{"compound": "Co(CO)₃(NO) adsorbed on the Si-terminated (111) face of CoSi₂ after preadsorption of 5.4 CH₃ species per nm²", "system": "supercell area of 1.12 nm²", "method": "rev-vdW-DF2", "remark": "the surface itself rearranges", "Co-N bond length within the adsorbate [Å]": 1.90, "N-O bond length within the adsorbate [Å]": 1.24}